Calculated properties

Compound & Space group & System & Theory & Cu off-centering distance d$_{off}$ [angstrom] \\
\hline
zinc-blende BP & F-43m & Cu on B's site, charge -2 & r2SCAN & 0.00 \\